{"formula": "IrPtPdSi3", "sg": "P4mm, no. 99", "xc": "LDA", "density of states within about 0.2 eV of the Fermi level [states/eV per atom]": 0.576}
{"formula": "AgCuSe6", "sg": "C2/m", "xc": "LDA", "density of states within about 0.2 eV of the Fermi level [states/eV per atom]": 0.352}
{"formula": "BaBiN3", "sg": "Pm-3m, no. 221", "xc": "LAK", "density of states within about 0.2 eV of the Fermi level [states/eV per atom]": 1.154}
{"formula": "CeIrAl4Ga2", "sg": "P4/mmm, no. 123", "case": "at 1.5 GPa", "xc": "PBEsol+SOC", "density of states within about 0.2 eV of the Fermi level [states/eV per atom]": 1.207}